{"formula": "orthorhombic InGaAl₃Sb₅(010) surface", "sg": "Imm2", "case": "6.6 Å thick film", "xc": "PET-OMat-S (machine-learned potential)", "surface energy [J/m2]": 0.5}
{"formula": "cubic MgZrIrCo", "sg": "F4̄3m", "case": "nickel at the cobalt position, substitution level 1/8", "xc": "DFT-r2SCAN", "remark": "doubtful", "net spin moment of the cell [μB]": 2.47}
{"formula": "monoclinic SrNb₂O₆", "xc": "DFT-r2SCAN", "energy of formation [eV/atom]": -3.2}
{"formula": "monoclinic Be₂Si₂AsP₃", "sg": "C2", "xc": "DFT-HSE06", "volume [Å³/atom]": 17}
{"formula": "tetragonal Na₂MnSnSe₄", "sg": "I4̄", "xc": "r2SCAN+rVV10", "calculated widest gap near the Fermi level [eV]": 1.654, "calculated gap between filled and empty levels [eV]": 1.654}
{"formula": "tetragonal HfIrAl₅", "sg": "P4/mmm", "xc": "DFT-r2SCAN", "lattice constant a [Å]": 4.186, "lattice constant c [Å]": 6.711}
{"formula": "monoclinic RbSb₂(110) surface", "sg": "C2/m", "case": "8.0 Å thick film", "xc": "DFT-r2SCAN", "electron affinity [eV]": 2.5}
{"formula": "orthorhombic Ta₅Re₆Si", "sg": "Cmmm", "xc": "PET-MAD-S 1.6 (machine-learned potential)", "energy of formation [eV/atom]": -0.4}
{"formula": "tetragonal Cu₃In", "sg": "I4/mmm", "case": "palladium at the copper position (site 2 of 2), substitution level 1/24", "xc": "DFT-HSE06", "density of states within about 0.4 eV of the Fermi level [states/eV per atom]": 0.227}
{"formula": "cubic Si₈C₇Ge", "sg": "F4̄3m", "case": "neutral antisite germanium on the silicon sublattice (3-fold site), 64-atom simulation cell, with respect to the elemental phases", "xc": "SG4", "defect formation energy [eV]": 1.2}
{"formula": "rhombohedral Cd₂Zn₃S₂Se₃(112̄0) surface", "sg": "R3m", "case": "4.0 Å thick film", "xc": "r2SCAN+D4", "ionization energy [eV]": 6.1}
{"formula": "NaFeF3", "sg": "Pnma", "xc": "HISS", "net moment [μB/atom]": 0.8}
{"formula": "monoclinic Ti₈C₂N₃(110) surface", "sg": "C2/m", "case": "10.2 Å thick film", "xc": "DFT-HSE06", "density of states within about 0.2 eV of the Fermi level [states/eV per atom]": 0.449}
{"formula": "α-GeTe", "sg": "R3m", "case": "zinc at the germanium position, substitution level 1/16", "xc": "DFT-r2SCAN", "substitution energy [eV]": -0.4}
{"formula": "tetragonal YbRu₂Ge₂", "sg": "I4/mmm", "xc": "HSEsol", "density of states within about 0.2 eV of the Fermi level [states/eV per atom]": 0.300}
{"formula": "monoclinic Cd₃ZnSe₃Te(010) surface", "sg": "Cm", "case": "10.7 Å thick film", "xc": "DFT-HSE06", "surface energy [J/m2]": 0.2}
{"formula": "rhombohedral ScRh₃Si₇", "sg": "R3̄c", "case": "indium at the silicon position (9-fold site), substitution level 1/28", "xc": "rev-vdW-DF2", "remark": "doubtful: it includes the strain energy of another functional's geometry", "substitution energy [eV]": 1.0}
{"formula": "FePt2", "sg": "I4/mmm", "case": "(101) surface, 13.2 Å film", "xc": "MS1", "calculated band gap [eV]": 0.0}
{"formula": "rhombohedral Ag₅Cu₃", "sg": "R3̄m", "case": "magnesium at the silver position (site 2 of 3), substitution level 1/20", "xc": "BEEF-vdW", "density of states within about 0.4 eV of the Fermi level [states/eV per atom]": 0.285}
{"formula": "tetragonal MnPt₂Al", "sg": "P4/mmm", "xc": "PBEsol+SOC", "remark": "not the ground state", "net moment [μB/atom]": 1.1}
{"formula": "Fe3Co2Ni5", "sg": "P3m1", "case": "Zn substituting for Co (next to 6 Co and 6 Ni), 12.5% Zn", "xc": "DFT-PBEsol", "density of states within about 0.4 eV of the Fermi level [states/eV per atom]": 1.303, "spin polarisation near the Fermi level [%]": -31.99, "net spin moment of the cell [μB]": 50.87, "largest spin moment on one atom [μB]": 2.378}
{"formula": "HfZr3NbN5", "sg": "Imm2", "case": "(010) surface, 6.8 Å film", "xc": "DFT-r2SCAN", "mean distance to the nearest neighbour [Å]": 2.191, "distance between the film's outermost nuclei [Å]": 4.749, "shortest distance between two atoms [Å]": 2.030}
{"formula": "tetragonal NbCoSi", "sg": "P4/nmm", "xc": "DFT-r2SCAN", "lattice constant a [Å]": 3.595, "lattice constant c [Å]": 6.199}
{"formula": "cubic LaYOs₄", "sg": "F4̄3m", "case": "zirconium at the yttrium position, substitution level 1/4", "xc": "MACE-MPA-0 (machine-learned potential)", "substitution energy [eV]": 0.2}